DFT results

When a copper interstitial in GaSb (charge +1, no free-carrier scattering, 1e20 defects/cm³) is calculated with r2SCAN + T-matrix and Boltzmann transport (remark: this method missed its lab check on dopants that give free carriers; the defect's scattering is probably a little low), the κ_lat at 300 K with defect-induced IFC changes alone (defect mass set to zero) is 27.8 W/(m·K). We ran r2SCAN + T-matrix and Boltzmann transport on a platinum interstitial in β-Si3N4 (P6_3/m) (neutral, 1e20 defects/cm³, averaged over directions) (remark: this method missed its lab check; may not be converged in the phonon mesh; the change in the bonds probably reaches beyond the atoms calculated; this method makes the pure crystal's conductivity far too high) and found that its κ_lat at 300 K with defect-induced IFC changes alone (defect mass set to zero) is 129 W/(m·K). We ran PBEsol (partly with r2SCAN force constants) + T-matrix and Boltzmann transport on an iron interstitial in corundum (Al2O3) (charge +1, 3 unpaired electrons, no free-carrier scattering, averaged over directions) (remark: the same calculation in r2SCAN missed its lab check on dopants that give free carriers; the defect's scattering is probably a little low; leaves out scattering by the defect's spin or reorientation; sensitive to a small gap between the defect's levels) and found that its phononic thermal conductivity at 300 K with 1 × 10¹⁷ defects per cubic centimeter is 36.4 W/(m·K), its phononic thermal conductivity at 300 K with 1 × 10¹⁸ defects per cubic centimeter is 36.3 W/(m·K), its κ_lat(300 K) at a defect concentration of 1×10¹⁹ cm⁻³ is 34.6 W/(m·K), its k_ph (300 K, defect conc. 1e20 cm⁻³) is 26.1 W/(m·K) and its 300 K lattice thermal conductivity at a defect density of 1E21 cm-3 is 12.5 W/(m·K). We ran PBEsol (partly with r2SCAN force constants) + T-matrix and Boltzmann transport on an iron interstitial in InN (charge +2, 4 unpaired electrons, no free-carrier scattering, 1e20 defects/cm³, averaged over directions) (remark: the same calculation in r2SCAN missed its lab check on dopants that give free carriers; the defect's scattering is probably a little low; leaves out scattering by the defect's spin or reorientation; the host's gap nearly or wholly closes in this functional) and found that its k_L (T = 300 K, boundary scattering length 20 nm) is 8.27 W/(m·K), its k_L (T = 300 K, boundary scattering length 100 nm) is 16.3 W/(m·K) and its k_L (T = 300 K, boundary scattering length 1000 nm) is 30.4 W/(m·K). When tantalum substituting for carbon in 4H-SiC (P6_3mc) (4H polytype, quasi-cubic (k) C site, charge +3, Ta relaxed off the site, like an interstitial beside a vacancy, no free-carrier scattering, averaged over directions) is calculated with PBEsol (partly with r2SCAN force constants) + T-matrix and Boltzmann transport (remark: the same calculation in r2SCAN missed its lab check on dopants that give free carriers; the defect's scattering is probably a little low; rough, as it's largely extrapolated to long waves; from a small supercell, whose images affect the defect strongly), the 300 K lattice thermal conductivity at a defect density of 1E21 cm-3 is 26.6 W/(m·K). We ran PBEsol (partly with r2SCAN force constants) + T-matrix and Boltzmann transport on iron substituting for tin in rutile SnO2 (P4_2/mnm) (charge -1, 5 unpaired electrons, no free-carrier scattering, 1e20 defects/cm³, averaged over directions) (remark: the same calculation in r2SCAN missed its lab check on dopants that give free carriers; the defect's scattering is probably a little low; leaves out scattering by the defect's spin or reorientation) and found that its LTC at 300 K with the defect modelled solely by changes in interatomic force constants is 33.2 W/(m·K). We ran HSE06 (partly with r2SCAN force constants) + T-matrix and Boltzmann transport on phosphorus substituting for oxygen in α-Ga2O3 (charge +5, P relaxed off the site, like an interstitial beside a vacancy, no free-carrier scattering, 1e20 defects/cm³) (remark: the same calculation in r2SCAN missed its lab check on dopants that give free carriers; the defect's scattering is probably a little low) and found that its phonon thermal conductivity normal to the c-axis at 300 K is 8.75 W/(m·K) and its lattice thermal conductivity along the c axis at 300 K is 10.1 W/(m·K). We ran r2SCAN + T-matrix and Boltzmann transport on Co on Al's site in AlSb (F-43m) (charge -1, 3 unpaired electrons, no free-carrier scattering) (remark: this method missed its lab check on dopants that give free carriers; the defect's scattering is probably a little low; leaves out scattering by the defect's spin or reorientation) and found that its phononic thermal conductivity at 300 K with 1 × 10¹⁷ defects per cubic centimeter is 62.8 W/(m·K), its phononic thermal conductivity at 300 K with 1 × 10¹⁸ defects per cubic centimeter is 62.5 W/(m·K), its κ_lat(300 K) at a defect concentration of 1×10¹⁹ cm⁻³ is 59.8 W/(m·K), its k_ph (300 K, defect conc. 1e20 cm⁻³) is 44.3 W/(m·K) and its 300 K lattice thermal conductivity at a defect density of 1E21 cm-3 is 18.8 W/(m·K). When W on Ge's site in rutile GeO2 (P42/mnm) (charge +2, no free-carrier scattering, 1e20 defects/cm³) is calculated with HSE06 (partly with r2SCAN force constants) + T-matrix and Boltzmann transport (remark: the same calculation in r2SCAN missed its lab check on dopants that give free carriers; the defect's scattering is probably a little low), the phonon thermal conductivity normal to the c-axis at 300 K is 29.3 W/(m·K) and the lattice thermal conductivity along the c axis at 300 K is 48.0 W/(m·K). When carbon substituting for tellurium in ZnTe (charge -2, no free-carrier scattering, 1e20 defects/cm³) is calculated with r2SCAN + T-matrix and Boltzmann transport (remark: this method missed its lab check on dopants that give free carriers; the defect's scattering is probably a little low), the LTC at 300 K with the defect modelled solely by changes in interatomic force constants is 12.5 W/(m·K). When Ga on Be's site in wurtzite BeO (P63mc) (charge -1, no free-carrier scattering, 1e20 defects/cm³, averaged over directions) is calculated with PBEsol (partly with r2SCAN force constants) + T-matrix and Boltzmann transport (remark: the same calculation in r2SCAN missed its lab check on dopants that give free carriers; the defect's scattering is probably a little low), the LTC at 300 K with the defect modelled solely by changes in interatomic force constants is 135 W/(m·K). We ran r2SCAN + T-matrix and Boltzmann transport on substitutional molybdenum in cubic diamond (C) (charge +2, Mo relaxed off the site, no free-carrier scattering, 1e20 defects/cm³) (remark: this method missed its lab check on dopants that give free carriers) and found that its k_L (T = 300 K, boundary scattering length 20 nm) is 55.9 W/(m·K), its k_L (T = 300 K, boundary scattering length 100 nm) is 128 W/(m·K) and its k_L (T = 300 K, boundary scattering length 1000 nm) is 211 W/(m·K).